Calculated properties

| Formula | Space group | Method | Mass density [g/cm3] | Density of states at the Fermi level [per eV per atom] |
|---|---|---|---|---|
| Mg5 Pr1 Pt3 | Amm2, no. 38 | PBEsol | 7.94 | 0.44 |